Relaxed structures from a DFT study of the gas-phase ligand exchange VCl4 + Al(N(CH3)2)3 → V(N(CH3)2)Cl3 + Al(N(CH3)2)2Cl

They can include metastable forms and fragments. Learned potentials proposed many of the starting structures.

The products' complex (1 Al, 6 C, 4 Cl, 18 H, 3 N and 1 V atoms, doublet), relaxed in ωB97X-D3(BJ):
33
pbc="F F F"
V -1.485 0.915 -1.186
Cl -2.717 2.681 -0.79
Cl 0.215 2.187 0.399
Cl -3.05 -0.306 -2.142
Cl 2.303 -0.444 -0.797
Al 0.868 0.118 0.677
C 0.699 0.338 3.51
H 0.166 -0.39 4.155
H 1.46 0.835 4.143
H -0.025 1.111 3.21
N 1.297 -0.294 2.352
C 2.315 -1.261 2.712
H 1.901 -2.091 3.318
H 3.127 -0.797 3.307
H 2.774 -1.698 1.812
C -0.77 -1.923 -0.386
H -1.759 -2.287 -0.698
H -0.073 -1.996 -1.23
H -0.389 -2.568 0.424
N -0.846 -0.529 0.088
C -1.844 -0.426 1.179
H -2.833 -0.763 0.829
H -1.926 0.615 1.525
H -1.535 -1.044 2.037
C -0.011 -0.047 -3.441
H -0.543 -0.962 -3.159
H 1.073 -0.244 -3.447
H -0.338 0.249 -4.451
N -0.298 1.031 -2.505
C 0.421 2.264 -2.801
H 1.489 2.13 -2.563
H 0.024 3.097 -2.211
H 0.312 2.5 -3.873

An intermediate (1 Al, 6 C, 4 Cl, 18 H, 3 N and 1 V atoms, doublet), relaxed in ωB97X-D3(BJ):
33
pbc="F F F"
V 1.991 1.494 -1.54
Cl 3.253 0.372 -2.91
Cl 0.634 2.297 -2.991
Cl 0.553 2.55 0.298
Cl 3.503 2.866 -0.861
Al -0.291 0.518 0.299
C -2.32 -0.902 -1.12
H -3.376 -0.922 -0.781
H -2.329 -1.111 -2.21
H -1.81 -1.746 -0.63
N -1.676 0.359 -0.816
C -2.372 1.475 -1.426
H -2.394 1.389 -2.531
H -1.88 2.427 -1.184
H -3.423 1.54 -1.08
C 2.453 -0.472 0.299
H 3.325 -0.867 -0.244
H 2.758 0.412 0.876
H 2.077 -1.227 1.005
N 1.378 -0.115 -0.654
C 1.005 -1.269 -1.492
H 0.306 -0.948 -2.273
H 0.512 -2.027 -0.861
H 1.898 -1.71 -1.956
C 0.605 0.094 2.995
H 1.154 -0.804 3.347
H 1.349 0.839 2.673
H 0.088 0.52 3.877
N -0.33 -0.207 1.931
C -1.428 -1.035 2.392
H -1.087 -2.039 2.715
H -1.949 -0.576 3.256
H -2.176 -1.173 1.598
